Computed values

rhombohedral MgGeN<sub>2</sub> in R3m
functional: GGA-PBEsol
V/N: 12.0 A^3/atom

rhombohedral ordered ZnS<sub>0.5</sub>Se<sub>0.5</sub> in R3m
functional: GGA-PBEsol
V/N: 20.8 A^3/atom